| crystal | symmetry | system | method | remark | nearest-neighbor distance averaged over all atoms [Å] | geometric slab thickness excluding atomic radii [Å] | smallest interatomic separation [Å] |
|---|---|---|---|---|---|---|---|
| W2MoSi6 | C222 | (001) surface, 6.6 Å film | PBE | - | 2.532 | 4.557 | 2.458 |
| (101)-oriented tetragonal PtO surface | - | slab thickness = 8.0 Å | PBEsol | - | 1.999 | 6.561 | 1.958 |
| dhcp Pd | P63/mmc | (10-10) surface, 7.1 Å film | PBEsol | - | 2.684 | 5.685 | 2.678 |
| (11-20)-oriented NaSnN surface | P6_3mc | slab thickness = 6.6 Å | PBEsol | - | 2.151 | 6.239 | 2.010 |
| (010)-oriented AgAl3 surface | R-3m | slab thickness = 4.3 Å | PBEsol | - | 2.795 | 2.922 | 2.765 |
| TiVS2 | Pmc21 | (010) surface, 11.6 Å film | PBEsol | - | 2.320 | 10.48 | 2.262 |
| (10-10)-oriented ScAgGe surface | P-62m | slab thickness = 15.7 Å | r²SCAN | - | 2.689 | 14.75 | 2.598 |
| AuSn2 | Fm-3m | (111) surface, 7.7 Å film | LDA | - | 2.825 | 5.690 | 2.774 |
| (001)-oriented In2O3 surface | C2/c | slab thickness = 10.6 Å | PBEsol | - | 2.045 | 9.529 | 1.935 |
| (11-20)-oriented Zn2SSe surface | R3m | slab thickness = 7.8 Å | PBEsol | - | 2.305 | 6.430 | 2.254 |
| (110)-oriented Li3Ag2 surface | P4/mmm | slab thickness = 6.7 Å | PBEsol | - | 2.661 | 4.920 | 2.541 |
| InGa2As2Bi | P3m1 | (11-20) surface, 6.4 Å film | PBE | - | 2.597 | 5.436 | 2.489 |
| (110)-oriented Si2N2O surface | Cmc2_1 | slab thickness = 14.2 Å | PBE | - | 1.667 | 12.59 | 1.613 |
| (110)-oriented Mg3Zn2O5 surface | I4/mmm | slab thickness = 6.4 Å | PBEsol | - | 2.101 | 4.352 | 2.082 |
| Ti2CN | Cmmm | (010) surface, 17.0 Å film | r²SCAN | - | 2.096 | 15.10 | 1.998 |
| (11-20)-oriented 4H-ZnS surface | P6_3mc | slab thickness = 9.5 Å | PBEsol | - | 2.275 | 7.881 | 2.233 |
| (100)-oriented HfZrN surface | Pmn2_1 | slab thickness = 4.9 Å | PBE | - | 2.121 | 3.149 | 2.060 |
| AuCuSn2 | Pnnm | (001) surface, 6.4 Å film | PBEsol | - | 2.658 | 4.359 | 2.612 |
| (10-10)-oriented C14 Laves phase BaMg2 surface | - | slab thickness = 17.0 Å | r²SCAN | - | 3.339 | 15.45 | 3.061 |
| (100)-oriented SnSiO4 surface | Pmn2_1 | slab thickness = 4.4 Å | PBEsol | - | 1.738 | 4.622 | 1.549 |
| (110)-oriented half-Heusler TaFeSb surface | - | slab thickness = 10.5 Å | r²SCAN | doubtful | 2.482 | 8.726 | 2.404 |
| (100)-oriented Mg5ZnO6 surface | C2/m | slab thickness = 12.8 Å | PBE | - | 2.119 | 10.78 | 2.100 |
| GaAlSb2 | R3m | (11-20) surface, 6.5 Å film | LDA | - | 2.634 | 4.869 | 2.615 |
| (10-10)-oriented alpha-LiAlO2 surface | - | slab thickness = 8.2 Å | PBE | - | 1.874 | 7.477 | 1.788 |